r²SCAN+rVV10 run on Hg2SnS4 [#111] finished: shear modulus = 14 GPa, Young's modulus = 37 GPa
r²SCAN+rVV10 run on HfZrSe2 [#59] finished: shear modulus = 73 GPa, Young's modulus = 184 GPa
DFT-r2SCAN run on CoNiIn3 [C222] finished: shear modulus = 35 GPa, Young's modulus = 94 GPa
DFT-r2SCAN run on LiCuFeNbO5 [#5] finished: shear modulus = 33 GPa, Young's modulus = 92 GPa
r²SCAN+rVV10 run on Y8CoRhPd6Sb8 [#216] finished: shear modulus = 48 GPa, Young's modulus = 123 GPa
DFT-r2SCAN run on B1 niobium(IV) carbide finished: shear modulus = 215 GPa, Young's modulus = 524 GPa; vs experiment: shear modulus 200 GPa (cubic, 293 K), Young's modulus 580 GPa
DFT-r2SCAN run on Ti3Mo4C5 [#166] finished: shear modulus = 144 GPa, Young's modulus = 369 GPa
DFT-r2SCAN run on BiScO4 [#13] finished: shear modulus = 69 GPa, Young's modulus = 180 GPa
DFT-r2SCAN run on Co15Ni2Pd [#189] finished: shear modulus = 93 GPa, Young's modulus = 244 GPa
DFT-r2SCAN run on MoCrB4 [#156] finished: shear modulus = 223 GPa, Young's modulus = 526 GPa
DFT-r2SCAN run on Co2Pd6B [#225] finished: shear modulus = 54 GPa, Young's modulus = 147 GPa
r²SCAN+U run on CaCrO3 [#62] finished: shear modulus = 109 GPa, Young's modulus = 277 GPa
DFT-r2SCAN run on Mo2FeCoIrPt3 [#99] finished: shear modulus = 126 GPa, Young's modulus = 323 GPa
r²SCAN+U run on Li6Mn4TeF12 [#217] finished: shear modulus = 11 GPa, Young's modulus = 31 GPa
r²SCAN+rVV10 run on ZnGe2Sb2 [#12] finished: shear modulus = 33 GPa, Young's modulus = 82 GPa
DFT-r2SCAN run on Zr3PbC2 [P63/mmc], no spin finished: shear modulus = 96.5 GPa, Young's modulus = 237 GPa
DFT-r2SCAN run on Ti2O3 (dititanium trioxide) [#206] finished: shear modulus = 64 GPa, Young's modulus = 173 GPa; vs experiment: Ti2O3 (R-3c): shear modulus 94.5 GPa
DFT-PBEsol run on ScNi3H [#221] finished: shear modulus = 76 GPa, Young's modulus = 199 GPa
DFT-r2SCAN run on Mn4Ir3Al [#123] finished: shear modulus = 101 GPa, Young's modulus = 254 GPa
r²SCAN+U run on o-lithium manganese dioxide finished: shear modulus = 76 GPa, Young's modulus = 187 GPa
DFT-r2SCAN run on NaSbF6 (sodium antimony hexafluoride) [#225] finished: shear modulus = 11 GPa, Young's modulus = 28 GPa
DFT-r2SCAN run on WFeSi [#40] finished: shear modulus = 154 GPa, Young's modulus = 390 GPa
DFT-PBEsol run on HfCoPd2 [#123] finished: shear modulus = 103 GPa, Young's modulus = 265 GPa
DFT-r2SCAN run on MnPd4Te [#139] finished: shear modulus = 28 GPa, Young's modulus = 71 GPa